A Hf atom (in C6H19HfInN3O2; bonded to O and 3 N) of the adsorbed product of the step In-O-H* + Hf(NMe2)4 → In-O-Hf(NMe2)3* + HNMe2 (earlier: InMe3 binds at O-H and loses Me as CH4, then H2O replaces the grafted group's Me with OH, releasing CH4 (twice)) on α-cristobalite SiO<sub>2</sub> (101) with silanol number α<sub>OH</sub> = 4.9 nm⁻² (single silanols) (surface coverage 0.61 nm⁻²) was studied in r²SCAN+rVV10 (remark: the product may have lower forms), where its Hf-O bond distance equals 1.93 Å, its minimum Hf–N bond length equals 2.00 Å, its maximum Hf–N bond length equals 2.16 Å and its Δz above the uppermost heavy atom of the adsorbate-free surface equals 2.6 Å.